DFT results

Calculations on rutile MgF2 in P42/mnm with r2SCAN+rVV10 yield a net magnetic moment μ of 0.00 Bohr magnetons per atom.

Calculations on cesium praseodymium magnesium bromide (Cs2Pr6MgBr20) in Fm-3m with r2SCAN+rVV10 yield a crystal density of 5.03 g/cm^3 and a signed distance to the hull of all other phases (positive above) of 78 meV atom⁻¹.